We ran B3LYP on GeHfO₃ (Pm-3m, cubic) (cell parameters taken from GeTiO₃) and found that its theoretical band gap is 3.4 eV.
When Ti₃VSi₂Ge₂ (Pm, monoclinic) is calculated with SevenNet-0 (machine-learned potential), the mean atomic volume is 15 Å^3/atom.
When Sn₄Si₄C₅Ge₃ (P3m1, trigonal) (at p = 3 GPa) is calculated with DFT (LDA), the average DOS within approximately ±0.4 eV of the Fermi level is 0.151 states/eV per atom.
We ran DFT-PBE on layered hexagonal AlN (P63/mmc) and found that its orientationally averaged electronic relative permittivity ε_r,∞ is 4.611, its mean long-wavelength refractive index is 2.147 and its signed birefringence (n_ε − n_ω) is 0.105. Measurements on AlN (P63mc) find an electronic permittivity of 4.6. Measurements on AlN (wurtzite, P63mc) find a refractive index of 2.15 (300 K, infrared).
We ran DFT-PBEsol on SrSi6N8 (Imm2) (-3% uniaxial strain along [001]) and found that its conduction-band effective mass is 1.81 m₀.
When a sheet of Bi3SbS3Te3 (-1% biaxial strain in its plane) is calculated with PBE+D3 (remark: doubtful), the ionization potential is 5.4 eV.
We ran DFT (LDA) on MoTa₂NbC₄ (Cmm2, orthorhombic) and found that its formation energy per atom is -0.3 eV atom⁻¹.
When Ti₇CN₆ (R-3m, rhombohedral) (+2.4% strain applied along the [0001] axis) is calculated with DFT-PBE, the mean atomic volume is 10 Å^3/atom.